Computed values

tetragonal InGa$_2$P$_3$ (I$\bar{4}$m2) by DFT (PBEsol) → Debye temperature Θ$_D$ from the average sound velocity 373.9 K
tetragonal AuIn$_3$ (P4/mmm) by DFT (PBE) → Debye temperature Θ$_D$ from the average sound velocity 90.80 K
tetragonal TaRu (P4/mmm) by DFT (PBEsol) → Debye temperature Θ$_D$ from the average sound velocity 305.8 K
hexagonal LiBeAs (P6$_3$/mmc) by DFT (PBE) → Debye temperature Θ$_D$ from the average sound velocity 436.2 K
hexagonal lithium sulfide (Li$_2$S) (P6$_3$/mmc) by DFT (PBE) → Debye temperature Θ$_D$ from the average sound velocity 415.9 K
hexagonal chromium nitride (CrN) (P$\bar{6}$m2) by DFT (PBE) → Debye temperature Θ$_D$ from the average sound velocity 958.9 K
tetragonal silver(II) oxide (AgO) (P4$_2$/mmc) by DFT (r2SCAN) → Debye temperature Θ$_D$ from the average sound velocity 150.7 K
In4PAsSb2 (Pmm2) by PET-OMat-S (machine-learned potential) → Debye temperature Θ$_D$ from the average sound velocity 211.9 K
orthorhombic Ge$_7$C (Pmn2$_1$) by DFT (PBEsol) → Debye temperature Θ$_D$ from the average sound velocity 369.8 K
orthorhombic BaSrZr$_2$O$_6$ (Pmm2) by DFT (PBE) → Debye temperature Θ$_D$ from the average sound velocity 498.7 K
aluminum nitride (AlN) by DFT (PBE) → Debye temperature Θ$_D$ from the average sound velocity 925.9 K; vs measured: Debye temperature 950 K (hexagonal, from elastic constants, from polycrystalline elastic constants)
monoclinic ordered In$_{0.75}$Al$_{0.25}$N (Pm) by GFN1-xTB (tight binding) → Debye temperature Θ$_D$ from the average sound velocity 318.1 K
cubic cobalt (Co) (Fm$\bar{3}$m) by DFT (r2SCAN) → Debye temperature Θ$_D$ from the average sound velocity 520.1 K; vs measured: Debye temperature 410 K (cubic)
KLaSn2O6 (Pmm2) by DFT (r2SCAN) → Debye temperature Θ$_D$ from the average sound velocity 539.6 K
cubic NiCo$_3$ (Pm$\bar{3}$m) by DFT (r2SCAN) → Debye temperature Θ$_D$ from the average sound velocity 476.6 K
tetragonal ordered Sn$_{0.5}$Si$_{0.5}$O$_2$ (I4$_1$md) by DFT (PBEsol) → Debye temperature Θ$_D$ from the average sound velocity 625.5 K
tetragonal ordered Ge$_{0.125}$Si$_{0.875}$ (I$\bar{4}$2m), in the SnSi$_7$ lattice by GFN1-xTB (tight binding) → Debye temperature Θ$_D$ from the average sound velocity 492.1 K
rhombohedral ordered GaP$_{0.2}$As$_{0.8}$ (R3m) by PET-OMat-S (machine-learned potential) → Debye temperature Θ$_D$ from the average sound velocity 331.3 K
rhombohedral LiSbSe$_2$ (R$\bar{3}$m) by DFT (PBEsol) → Debye temperature Θ$_D$ from the average sound velocity 261.2 K
WTeO6 (P4mm) by PET-OMat-S (machine-learned potential) (remark: doubtful) → Debye temperature Θ$_D$ from the average sound velocity 675.1 K
Heusler ScCu2In (Fm-3m) by DFT (PBE) → Debye temperature Θ$_D$ from the average sound velocity 325.6 K
rhombohedral ordered In$_{0.4}$Ga$_{0.6}$N (R3m) by DFT (PBEsol) → Debye temperature Θ$_D$ from the average sound velocity 475.5 K
In2Ga2As3Sb (Pm) by PET-MAD-S 1.6 (machine-learned potential) → Debye temperature Θ$_D$ from the average sound velocity 253.7 K
trigonal InGa$_2$N$_3$ (P3m1) by DFT (r2SCAN) → Debye temperature Θ$_D$ from the average sound velocity 509.0 K
nickel (Ni) by DFT (PBEsol) → Debye temperature Θ$_D$ from the average sound velocity 522.4 K; vs measured: Debye temperature 450 K (low-temperature value)
tetragonal HfTaGe$_2$ (P4/mmm) by DFT (r2SCAN) → Debye temperature Θ$_D$ from the average sound velocity 312.9 K
2H-silicon carbide (P6$_3$mc), initial structure: wurtzite by MEAM (force field) → Debye temperature Θ$_D$ from the average sound velocity 1018 K; vs measured: SiC (3C, F-43m): Debye temperature 1200 K (300 K)
orthorhombic ordered Ga$_{0.5}$Al$_{0.5}$P (Pmn2$_1$) by PET-MAD-S 1.6 (machine-learned potential) → Debye temperature Θ$_D$ from the average sound velocity 470.0 K
GeZrO4 (Pc) by DFT (PBEsol) → Debye temperature Θ$_D$ from the average sound velocity 578.9 K
monoclinic AlB$_5$P$_6$ (Cm) by GFN1-xTB (tight binding) → Debye temperature Θ$_D$ from the average sound velocity 810.0 K
tetragonal SnCdS$_2$ (P4/mmm) by DFT (PBE) → Debye temperature Θ$_D$ from the average sound velocity 275.4 K
SnHf2O6 (C2) by DFT (PBEsol) → Debye temperature Θ$_D$ from the average sound velocity 148.8 K